DFT results

With hybrid DFT (HSE06), we obtain for the N-B pair (N(B)–B(N)) in hexagonal boron nitride (measured lattice, 0 charge state, C1 (approximately Cs) symmetry) a shortest B–N bond length at the defect (96-site supercell, single k-point) of 1.334 Å.